Computed values

Task: estimate the DFT-r2SCAN result for the C-N interstitial pair in CuAl2 [I4/mcm, tetragonal] (θ phase structure, 96-site supercell).
Answer: C-N distance (in the most stable configuration found) 3.47 Å

Task: estimate the DFT-HSE06 result for the Te–vacancy pair (VSi–TeSi) in diamond cubic Si [Fd-3m, cubic] (in the lowest form on its migration path) (remark: the same calculation in r2SCAN missed its lab check).
Answer: relaxation volume (charge 0) -4.0 Å³

Q: What does HSE06-D3(BJ)//r²SCAN+rVV10 give for the reaction O-AlMe2* + H2O → O-AlMe(OH)* + CH4 (co-reactant's ligand exchange; following O-H* + AlMe3 → O-AlMe2* + CH4; the grafted Al is bonded to one O and one OH of the surface) on silanol-terminated SiO2(101) in the α-cristobalite structure, α_OH = 4.9 OH/nm² (single silanols only) (1.63 nm² cell) (remark: not checked against measurements; includes a rearrangement after desorption)?
A: The desorption energy of the gaseous product is -0.28 eV.

Q: What does HISS give for a vacancy of Ga next to a vacancy of N in wurtzite GaN [P63mc] (net spin 1 μB at charge +1 and 0 μB at charge 0)?
A: The mass-weighted displacement ΔQ between the charge states (+1/0) is 1.78 amu^½ Å and the largest displacement of an atom between the charge states (+1/0) is 0.11 Å.